Calculated properties

Al2Si2O5(OH)4 (P1), electrons by HSE06 + SOC -> Seebeck coefficient at room temperature and a carrier concentration of 1e+18 cm⁻³ -399 μV/K, Seebeck coefficient at room temperature and a carrier concentration of 1e+19 cm⁻³ -209 μV/K, Seebeck coefficient at room temperature and a carrier concentration of 1e+20 cm⁻³ -66 μV/K
TaLaCa2N4 (No. 31), holes by r2SCAN + SOC -> Seebeck coefficient at room temperature and a carrier concentration of 1e+18 cm⁻³ 640 μV/K, Seebeck coefficient at room temperature and a carrier concentration of 1e+19 cm⁻³ 442 μV/K, Seebeck coefficient at room temperature and a carrier concentration of 1e+20 cm⁻³ 246 μV/K, Seebeck coefficient at room temperature and a carrier concentration of 1e+21 cm⁻³ 82 μV/K
MgKBO3 (No. 198), holes by r2SCAN + SOC (remark: The holes are so heavy that they may hop rather than move in bands, which the calculation assumes) -> Seebeck coefficient at room temperature and a carrier concentration of 1e+18 cm⁻³ 791 μV/K, Seebeck coefficient at room temperature and a carrier concentration of 1e+19 cm⁻³ 593 μV/K, Seebeck coefficient at room temperature and a carrier concentration of 1e+20 cm⁻³ 394 μV/K, Seebeck coefficient at room temperature and a carrier concentration of 1e+21 cm⁻³ 190 μV/K
AlGaSb2 (No. 160), holes by r2SCAN + SOC (remark: The undoped crystal's own electrons and holes change the coefficient by 10 μV/K or more up to 10¹⁸ per cm³ at 600 K and up to 10¹⁹ at 900 K, and the second set's often at heavier doping and lower temperature too. Those values hang on the gap, and on giving electrons and holes the same relaxation time. r2SCAN usually makes a gap too narrow. HSE06 gives these bands a gap of 0.81 eV) -> Seebeck coefficient at room temperature and a carrier concentration of 1e+18 cm⁻³ 410 μV/K, Seebeck coefficient at room temperature and a carrier concentration of 1e+19 cm⁻³ 219 μV/K, Seebeck coefficient at room temperature and a carrier concentration of 1e+20 cm⁻³ 77 μV/K, Seebeck coefficient at room temperature and a carrier concentration of 1e+21 cm⁻³ 27 μV/K
β-Cu2BaS2, electrons by r2SCAN + SOC (remark: The undoped crystal's own electrons and holes change the coefficient by 10 μV/K or more up to 10¹⁹ per cm³ at 900 K, and the second set's often at heavier doping and lower temperature too. Those values hang on the gap, and on giving electrons and holes the same relaxation time. r2SCAN usually makes a gap too narrow. HSE06 gives these bands a gap of 1.45 eV) -> Seebeck coefficient at room temperature and a carrier concentration of 1e+18 cm⁻³ -402 μV/K, Seebeck coefficient at room temperature and a carrier concentration of 1e+19 cm⁻³ -214 μV/K, Seebeck coefficient at room temperature and a carrier concentration of 1e+20 cm⁻³ -82 μV/K
BaCaMgAs2 (Cmc21), electrons by HSE06 + SOC -> Seebeck coefficient at room temperature and a carrier concentration of 1e+18 cm⁻³ -388 μV/K, Seebeck coefficient at room temperature and a carrier concentration of 1e+19 cm⁻³ -198 μV/K, Seebeck coefficient at room temperature and a carrier concentration of 1e+20 cm⁻³ -63 μV/K, Seebeck coefficient at room temperature and a carrier concentration of 1e+21 cm⁻³ -29 μV/K
SnAu2Cs2S4 (No. 70), electrons by r2SCAN + SOC -> Seebeck coefficient at room temperature and a carrier concentration of 1e+18 cm⁻³ -386 μV/K, Seebeck coefficient at room temperature and a carrier concentration of 1e+19 cm⁻³ -197 μV/K, Seebeck coefficient at room temperature and a carrier concentration of 1e+20 cm⁻³ -63 μV/K, Seebeck coefficient at room temperature and a carrier concentration of 1e+21 cm⁻³ -40 μV/K
InZn2AgS4 (No. 121), holes by HSE06 + SOC -> Seebeck coefficient at room temperature and a carrier concentration of 1e+18 cm⁻³ 565 μV/K, Seebeck coefficient at room temperature and a carrier concentration of 1e+19 cm⁻³ 368 μV/K, Seebeck coefficient at room temperature and a carrier concentration of 1e+20 cm⁻³ 186 μV/K, Seebeck coefficient at room temperature and a carrier concentration of 1e+21 cm⁻³ 76 μV/K
Bi2SeS2 (No. 71), holes by r2SCAN + SOC (remark: The undoped crystal's own electrons and holes change the coefficient by 10 μV/K or more up to 10¹⁹ per cm³ at 600 K and up to 10²⁰ at 900 K, and the second set's often at heavier doping and lower temperature too. Those values, of which some even have their sign reversed, hang on the gap, and on giving electrons and holes the same relaxation time. r2SCAN usually makes a gap too narrow. HSE06 gives these bands a gap of 0.41 eV) -> Seebeck coefficient at room temperature and a carrier concentration of 1e+18 cm⁻³ 446 μV/K, Seebeck coefficient at room temperature and a carrier concentration of 1e+19 cm⁻³ 260 μV/K, Seebeck coefficient at room temperature and a carrier concentration of 1e+20 cm⁻³ 119 μV/K, Seebeck coefficient at room temperature and a carrier concentration of 1e+21 cm⁻³ 43 μV/K
Zn2MgTeO6 (No. 15), holes by HSE06 + SOC -> Seebeck coefficient at room temperature and a carrier concentration of 1e+18 cm⁻³ 774 μV/K, Seebeck coefficient at room temperature and a carrier concentration of 1e+19 cm⁻³ 576 μV/K, Seebeck coefficient at room temperature and a carrier concentration of 1e+20 cm⁻³ 378 μV/K, Seebeck coefficient at room temperature and a carrier concentration of 1e+21 cm⁻³ 181 μV/K
Cu3Ba2P4 (No. 72), electrons by HSE06 + SOC -> Seebeck coefficient at room temperature and a carrier concentration of 1e+18 cm⁻³ -2 μV/K, Seebeck coefficient at room temperature and a carrier concentration of 1e+19 cm⁻³ -2 μV/K, Seebeck coefficient at room temperature and a carrier concentration of 1e+20 cm⁻³ -1 μV/K, Seebeck coefficient at room temperature and a carrier concentration of 1e+21 cm⁻³ 6 μV/K
dysprosium oxysulfide (Dy2O2S) (No. 164), electrons by r2SCAN + SOC -> Seebeck coefficient at room temperature and a carrier concentration of 1e+18 cm⁻³ -497 μV/K, Seebeck coefficient at room temperature and a carrier concentration of 1e+19 cm⁻³ -302 μV/K, Seebeck coefficient at room temperature and a carrier concentration of 1e+20 cm⁻³ -127 μV/K, Seebeck coefficient at room temperature and a carrier concentration of 1e+21 cm⁻³ -38 μV/K
TiLaSbO6 (No. 149), holes by r2SCAN + SOC (remark: The holes are so heavy that they may hop rather than move in bands, which the calculation assumes) -> Seebeck coefficient at room temperature and a carrier concentration of 1e+18 cm⁻³ 824 μV/K, Seebeck coefficient at room temperature and a carrier concentration of 1e+19 cm⁻³ 626 μV/K, Seebeck coefficient at room temperature and a carrier concentration of 1e+20 cm⁻³ 427 μV/K, Seebeck coefficient at room temperature and a carrier concentration of 1e+21 cm⁻³ 226 μV/K
lead palladium oxide (PbPdO2) (No. 74), holes by r2SCAN + SOC (remark: The undoped crystal's own electrons and holes change the coefficient by 10 μV/K or more up to 10¹⁹ per cm³ at 300 K, up to 10²⁰ at 600 K and up to 10²⁰ at 900 K, and the second set's often at heavier doping and lower temperature too. Those values hang on the overlap, and on giving electrons and holes the same relaxation time. r2SCAN can close a real gap. HSE06 gives these bands a gap of 0.94 eV) -> Seebeck coefficient at room temperature and a carrier concentration of 1e+18 cm⁻³ 39 μV/K, Seebeck coefficient at room temperature and a carrier concentration of 1e+19 cm⁻³ 77 μV/K, Seebeck coefficient at room temperature and a carrier concentration of 1e+20 cm⁻³ 61 μV/K
CsS3 (P-1), electrons by HSE06 + SOC -> Seebeck coefficient at room temperature and a carrier concentration of 1e+18 cm⁻³ -586 μV/K, Seebeck coefficient at room temperature and a carrier concentration of 1e+19 cm⁻³ -388 μV/K, Seebeck coefficient at room temperature and a carrier concentration of 1e+20 cm⁻³ -196 μV/K, Seebeck coefficient at room temperature and a carrier concentration of 1e+21 cm⁻³ -29 μV/K
SnMgTeO6 (No. 150), electrons by r2SCAN + SOC -> Seebeck coefficient at room temperature and a carrier concentration of 1e+18 cm⁻³ -354 μV/K, Seebeck coefficient at room temperature and a carrier concentration of 1e+19 cm⁻³ -169 μV/K, Seebeck coefficient at room temperature and a carrier concentration of 1e+20 cm⁻³ -48 μV/K